Computed values

alpha-aluminum trifluoride, point defect $\mathrm{Hf_{Al}}$ by DD-RSH-CAM (remark: this charge state isn't settled) -> distance from the Hf atom to its nearest neighbour, F (charge -2) 1.99 Å, displacement of the Hf atom from the lattice site (charge -2) 0.61 Å, distance from the Hf atom to its nearest neighbour, F (charge -3) 1.99 Å, displacement of the Hf atom from the lattice site (charge -3) 0.68 Å